Calculated properties

formula, symmetry, system, theory, remark, result
gaseous Mo(SiMe3)F5, -, name: pentafluoro(trimethylsilyl)molybdenum, B2GP-PLYP-D3(BJ)//ωB97X-D3(BJ), not checked against measurements; lacks the spin-orbit correction; the neutral has a lower form, AEA (anion consists of loosely bound fragments) 3.58 eV
3C-SiC crystal (F-43m) with 3.0×10²¹ bismuth atoms per cubic centimeter incorporated on 6.25% of its silicon sites, -, "periodic dopants in charge state q = 0, undoped lattice parameters from r2SCAN, w/o SOC", r2SCAN, the same calculation in HSE06 missed its lab check, "Drude effective mass of the dopant-free host with as many conduction electrons, modelled with rigid bands 0.413 m0; unscreened ħω_p (undoped host, rigid bands, same electron concentration) 3.18 eV"
gaseous ZrI3, -, name: zirconium triiodide, r2SCAN-D4//ωB97X-D3(BJ), "not checked against measurements; probably a little low, as the bonds to iodine come out too short", E(neutral) − E(anion) with both at the neutral equilibrium geometry 1.43 eV
Al2O3, R-3c, "corundum-type structure, in biaxial tension in (10-10), equal strains in the plane, free along its normal", r2SCAN, past the first instability in r2SCAN, ΔV/V_0 at 12% biaxial strain 20.7 %
NiAl (nickel monoaluminide), "Pm3̄m, cubic", "unsupported 2.23-nm-thick nanosheet with (110) faces, made, d = 11 ML, current parallel to [001], T = 300 K", PBEsol on rescaled r2SCAN geometries, not checked against measurements, ballistic-limit G/W 27.5 G₀/nm; ballistic electrical conductance divided by cross-section area 0.958 ×10¹⁵ S/m²; ballistic conductance per unit area relative to bulk 0.963; σ/σ_bulk in the constant relaxation time approximation with τ = τ_bulk 0.823
O vacancy near the amorphous Al₂O₃/β-Ga₂O₃(2̄01) interface, -, "a-Al₂O₃ side, 0.7 Å from interface 2, local coordination 2 Al + 2 Ga", HSE06, one site in one model; a metastable level; this method missed its lab check, "vertical level above valence band of β-Ga2O3 (charge +1 to 0) 4.75 eV; relaxation energy after the vertical transition from charge +1 to 0 1.06 eV; vertical level above valence band of β-Ga2O3 (charge 0 to +1) 2.28 eV; relaxation energy after the vertical transition from charge 0 to +1 1.41 eV; offset ΔQ of the potential energy minima in the configuration coordinate diagram, +1/0 3.0 amu^½ Å"
interstitial O at the coincidence interface of B20 CoSi(001) with O-terminated α-quartz SiO2(0001), -, "most stable solute position, Γ = 1/1.54 atoms/nm², 8:7 interface supercell, twisted by 0°, SiO₂ lattice strained 2.9% and 1.8%", r2SCAN, "an idealized interface, with no sites tried inside the SiO2; the partner has distorted; may not be fully relaxed; the host has moments that may be an artifact; the interface was relaxed in a higher electronic state", r_min(O–Si) measured from the solute 1.66 angstrom; r_min(O–Co) measured from the solute 2.05 angstrom; Bader charge of the O solute -1.60 e; O solute Voronoi volume 12.1 Å^3
antipolar orthorhombic (Pbca) Hf0.5Zr0.5O2 with Ti on 6.25% of the cation sites, -, "clamped to the polar phase's (111) plane at +2% biaxial strain, in its own lowest orientation, one quasi-random Hf15Zr15Ti2O64 cell", r2SCAN+rVV10, not checked against measurements, relative energy with respect to the ferroelectric Pca2_1 film 5.0 meV per formula unit